DFT results

wurtzite AlN co-doped with Mg (6.25% of cation sites) and Mo (2.08% of cation sites), stress-free, one quasi-random Al44Mg3MoN48 cell; r2SCAN+rVV10 (remark: not checked against measurements); a-axis length: 3.129 angstrom; c: 4.985 angstrom
pristine Ru(0001), reaction RuO4 → RuO3* + O* at a full inhibitor layer of trimethylamine (bound by NMe3 → C3H8N* + ½ H2; 3.2 per nm²), less one molecule per cell,, 1.57 nm² cell, gas at 10 Pa; transition-state theory on optB88-vdW//r2SCAN+rVV10 (remark: not checked against measurements; an unconfirmed saddle; its electronic state is in doubt; with estimated vibrations); log₁₀ of the net reaction rate per surface site (s⁻¹) at 150 °C, side reactions ignored: 4.3; log₁₀ of the net reaction rate per surface site (s⁻¹) at 250 °C, side reactions ignored: 4.2; log₁₀ of the net reaction rate per surface site (s⁻¹) at 350 °C, side reactions ignored: 4.1
MgO (Fm-3m), C migration by the interstitial mechanism, path: the lowest for long-range travel, charge +4; r²SCAN (remark: not checked against measurements); E_m(ΔV/V_0 = -1.5%, hydrostatic strain): 2.717 eV; E_m(ΔV/V_0 = +1.5%, hydrostatic strain): 2.561 eV; migration energy at -2% biaxial strain in the (001) plane for the most favorable orientation: 2.531 eV; migration energy at +2% biaxial strain in the (001) plane for the most favorable orientation: 2.109 eV; activation energy for migration in the most favorable orientation, uniaxially stressed along [110] to -1% strain: 2.616 eV; activation energy for migration in the most favorable orientation, uniaxially stressed along [110] to +1% strain: 2.433 eV
amorphous HfO2 with 6.7 OH per nm², reaction C3H7Cl2OSi* + H* → C3H8Cl2OSi at a full inhibitor layer of trichloro(propyl)silane (bound by Si(nPr)Cl3 + H* → SiC3H7Cl2* + HCl; 2.5 per nm²), 1.19 nm² cell; r2SCAN+rVV10 (remark: one patch of a glass that a learned potential made); d_TS(H–O) of the bond formed in the reaction: 1.06 angstrom; d_TS(O–H) of the bond cleaved in the reaction: 1.48 angstrom; d_TS(Cl–Hf) of the bond cleaved in the reaction: 3.88 angstrom; d_TS(O–Hf) of the bond cleaved in the reaction: 2.26 angstrom; lower bound on the magnitude of the imaginary vibrational frequency at the transition state: 367 cm⁻¹; zero-point energy correction to the activation energy: -0.09 eV
an isolated pair of neutral B and Sn atoms, lowest electronic state found, classical scattering by the repulsive part of the potential, by centre-of-mass energy; scalar-relativistic MP2 (remark: not checked against measurements); diffusion cross section at 100 eV: 2.62 Å²; diffusion cross section at 300 eV: 1.47 Å²; diffusion cross section at 1000 eV: 0.684 Å²; diffusion cross section at 3000 eV: 0.289 Å²
gas-phase dissociation BCl2(NEt2) → BCl(NEt2) + Cl; r2SCAN-D4//ωB97X-D3(BJ) (remark: not checked against measurements); energy required to break the bond at T = 0 K: 5.02 eV
wurtzite Ga0.75Sc0.25N with Lu on 16.7% of the cation sites, stress-free, one quasi-random Ga28Sc12Lu8N48 cell, single domain; HSE (remark: the same calculation in r2SCAN+rVV10 missed its lab check); piezoelectric coefficient d33: 22.1 pm/V; piezoelectric coefficient d31: -8.2 pm/V; piezoelectric coefficient d15: -2.9 pm/V; d33,f of a substrate-clamped film along the c axis: 11.50 pm/V
Cl_O in amorphous In-Zn oxide (In:Zn = 2:1), at an O site originally bonded to In at 2.07 Å, In at 2.15 Å, In at 2.23 Å, In at 2.52 Å; HISS (remark: a learned potential made the glass; not checked against measurements; one site in one model; includes a lasting rearrangement of the glass); reaction energy ΔE for V_O (charge 0) + ½Cl2 → filled site (charge +1) with E_F at the conduction band minimum (negative if favourable): -1.64 eV; reaction energy ΔE for V_O (charge +2) + ½Cl2 → filled site (charge +1) with E_F at the conduction band minimum (negative if favourable): -2.71 eV
a-In-Ga-O (cation ratio In:Ga = 1:1), H atom (no metal; nearest O at 2.08 and 2.45 Å; H at 0.760 Å) at an O vacancy holding two H (charge +1; as H2; the missing O was bonded to 1 In and 2 Ga; nearest metals Ga at 1.8 Å, In at 2.1 Å, Ga at 3.0 Å, Ga at 3.0 Å and Ga at 3.2 Å); HSE06 on r2SCAN geometries (remark: not checked against measurements; a learned potential made the glass; it may ionize in a larger cell; this form is never the stable one in HSE06); isotropic hyperfine constant A_iso of ¹H: 73.8 MHz; principal value of A(¹H) with the smallest magnitude: 71.5 MHz; ¹H hyperfine coupling tensor principal component (intermediate in magnitude): 72.6 MHz; strongest principal hyperfine coupling to the hydrogen-1 nucleus: 77.2 MHz
bare Ru(0001) versus amorphous SiO2 with 4.1 OH per nm², initial uptake of (1,3-cyclohexadiene)(p-cymene)ruthenium after the inhibitor bis(dimethylamino)dimethylsilane (100 Pa; a layer with a one-molecule gap in each cell wherever it stays), precursor at 10 Pa; transition-state theory on optB88-vdW//r2SCAN+rVV10 (no better than guessing on published processes) (remark: r2SCAN+rVV10 missed its lab check on sticking probabilities; first steps on ideal surfaces, not a film's selectivity; one patch of a glass that a learned potential made; the limits are for a further step that takes 1 s or no time; the slab has a lower form; this approach missed its lab check on selectivity; uptake on Ru(0001) is rough; uptake on SiO2 is rough); log10 uptake-rate ratio, Ru(0001) over SiO2, at 150 °C (lower bound): -1.1; log10 uptake-rate ratio, Ru(0001) over SiO2, at 250 °C (lower bound): -0.7; log10 uptake-rate ratio, Ru(0001) over SiO2, at 350 °C (lower bound): -0.4; log10(uptake rate on Ru(0001) / uptake rate on SiO2) at 150 °C, upper limit: 13.5; log10(uptake rate on Ru(0001) / uptake rate on SiO2) at 250 °C, upper limit: 10.5; log10(uptake rate on Ru(0001) / uptake rate on SiO2) at 350 °C, upper limit: 11.2
one Ni atom on suspended single-layer h-BN with a double vacancy; r2SCAN+rVV10 (remark: this method missed its lab check); E_sheet + E_free atom − E_sheet+atom at the most stable site: 7.63 eV; relative energy of the permeation transition state (reference: isolated atom): -7.33 eV; most favorable site energy measured from bulk nickel: -2.78 eV; energy of the penetration transition state referenced to bulk Ni: -2.48 eV; energy of the lowest-energy site referenced to the adatom on the pristine sheet: -6.97 eV; energy relative to an adatom on the pristine sheet at the transition state for passing through: -6.67 eV
wurtzite Al0.75Sc0.25N with Zn on 18.8% of the cation sites and compensating vacancies on 6.25% of the N sites, stress-free, one quasi-random Al27Sc12Zn9N45 cell; LDA (remark: the same calculation in r2SCAN+rVV10 missed its lab check); thickness coupling coefficient kt²: 21.6 %
elementary step CH3NH2* → CH2NH2* + H* over the silicon-terminated (021) facet of C49-phase TiSi2 (axis convention a < c < b); harmonic transition-state theory on optB88-vdW//rev-vdW-DF2 (remark: the same calculation in rev-vdW-DF2 missed its lab check on barriers); log10 of the rate constant of the forward reaction in s⁻¹ at 200 °C: 0.0; log10 of the rate constant of the forward reaction in s⁻¹ at 300 °C: 2.0; log10 of the rate constant of the forward reaction in s⁻¹ at 400 °C: 3.4; 300 °C reverse rate constant per site at unit coverages, log10(k/s⁻¹): -1.3; log10 of the reactive uptake coefficient per gas-surface collision at T = 300 °C: -6.3
Si-Si bond cleavage in SiH(SiH3)F-SiH3 (a cluster model of silicon) by OH⁻ in aqueous solution, 3 further explicit waters, etchant at 1 mol/L, associative path; DLPNO-CCSD(T)/CBS//B3LYP-D4 plus ωB97M-V/SMD solvation (remark: this method missed its lab check; the change with temperature is unreliable; rough, as its top isn't a saddle); lg(k/s⁻¹) per bond from Eyring theory at 80 °C and c(etchant) = 1 mol/L: 5.2
gaseous CHClBrI, name: bromochloroiodomethane; binary-encounter-Bethe (BEB) theory on Hartree-Fock orbitals with an ωB97M-V threshold (remark: not checked against measurements); electron-impact total ionization cross section (TICS) at 10 eV: 0.0565 Å²; electron-impact total ionization cross section (TICS) at 12 eV: 0.838 Å²; electron-impact total ionization cross section (TICS) at 15 eV: 2.99 Å²; electron-impact total ionization cross section (TICS) at 20 eV: 6.43 Å²; electron-impact total ionization cross section (TICS) at 30 eV: 10.7 Å²; electron-impact total ionization cross section (TICS) at 50 eV: 13.7 Å²
Si, As–vacancy pair (E center), charge 0, spin 1/2, about Cs symmetry, nucleus: Si with 4 Si at 2.36 Å, 5.92 Å from the atom with the most spin, mean of 2 alike; r2SCAN on HSE06 geometries (remark: the isotropic part lacks core polarization); isotropic hyperfine constant a(²⁹Si): -12.9 MHz; b(²⁹Si) (A∥ = a + 2b): -1.96 MHz